{"compound": "dimerized Si(100) (2×1) carrying 3.4 F atoms/nm² on former Cl sites of an adlayer of one Cl per dimer atom", "system": "recoil ejection of SiF from the surface, kick along the outward normal to the group SiF as a whole, which has 3 Si-Si bonds to the surface and whose Si lies 1.93 Å below the highest atom, 1.18 nm² cell at 0 K, one trajectory after a recoil of 8.091 eV", "method": "r2SCAN molecular dynamics", "magnetic moment within the SiF's atomic spheres (at 9.19 fs) [μB]": 0.00, "magnetic moment within the SiF's atomic spheres (at 19.33 fs) [μB]": 0.00, "magnetic moment within the SiF's atomic spheres (at 31.72 fs) [μB]": 0.16, "magnetic moment within the SiF's atomic spheres (at 47.55 fs) [μB]": 0.09, "magnetic moment within the SiF's atomic spheres (at 66.97 fs) [μB]": 0.08, "magnetic moment within the SiF's atomic spheres (at 85.9 fs) [μB]": 0.00}